Simulation summary

compound  symmetry  system  method  remark  result
AlNi  Pm-3m, No. 221  freestanding (110) thin film (t = 5.06 nm), 25 atomic layers, 300 K, current along [001], by projection on atomic spheres  DFT-r2SCAN  -  share of the ballistic conductance (layer 1 from the top, Al/Ni) 4.9 %; share of the ballistic conductance (layer 2 from the top, Al/Ni) 4.1 %; share of the ballistic conductance (layer 3 from the top, Al/Ni) 4.1 %; share of the ballistic conductance (layer 4 from the top, Al/Ni) 3.9 %; share of the ballistic conductance (layer 5 from the top, Al/Ni) 3.7 %; share of the ballistic conductance (layer 6 from the top, Al/Ni) 3.9 %
CoSi  P213, No. 198  freestanding (110) thin film (t = 1.86 nm), 36 atomic layers, both faces Si-terminated and cut 0.58 Å above the next Co/Si layer, 300 K, current along [001], by projection on atomic spheres  DFT-r2SCAN  magnetic here, unlike the bulk, perhaps spuriously; functionals differ widely on its moments  share of the ballistic conductance (layer 25 from the top, Si) 0.2 %; share of the ballistic conductance (layer 26 from the top, Co/Si) 4.5 %; share of the ballistic conductance (layer 27 from the top, Co) 4.1 %; share of the ballistic conductance (layer 28 from the top, Co) 4.5 %; share of the ballistic conductance (layer 29 from the top, Co/Si) 3.8 %; share of the ballistic conductance (layer 30 from the top, Si) 0.2 %